DFT results

Formula & Symmetry & System & Functional & Mean in-plane stress, positive in tension [GPa] \\
\hline
NaPF6 & Fm-3m, cubic & +3% biaxial strain in the (001) plane & DFT (r2SCAN) & 1.810 \\